1. InGaZnO4 (amorphous, quench rate = 270 K/ps), Ga atom (bonded to 5 O; 3.61 Å from the defect) at an O vacancy holding two H (charge 0; as two H on metals; the missing O was bonded to 3 Zn; nearest metals Zn at 1.6 Å, Zn at 2.1 Å, Zn at 2.3 Å, Zn at 3.1 Å and In at 3.7 Å): HSE06 on r²SCAN geometries (remark: such values missed their lab check; a learned potential made the glass) ⁷¹Ga quadrupole coupling constant (C_Q) 15.2 MHz
2. Ga2O3 with an amorphous structure, Ga atom (with a share of the trapped electrons; neighbours O at 1.86, 1.92 and 1.94 Å; nearest metal Ga at 2.41 Å; 2.48 Å from the defect) at interstitial H (charge -1; as a hydroxyl; nearest metals Ga at 2.5 Å, Ga at 2.6 Å, Ga at 2.6 Å, Ga at 2.7 Å and Ga at 3.0 Å): LAK on r²SCAN geometries (remark: such values missed their lab check; a learned potential made the glass; metals trap two of the electrons, and in HSE06 such forms are almost never as stable as charge +1; the sign means little, as η is near 1) ⁷¹Ga quadrupole coupling constant (C_Q) 29.9 MHz, asymmetry ηQ of the quadrupole coupling tensor 0.92